At the CCSD(T)//ωB97X-D3(BJ) level, the gas-phase dissociation AlCl3(NHMe2) → AlCl2(NHMe2) + Cl (remark: not checked against measurements) shows a bond dissociation energy at 0 K of 5.40 eV.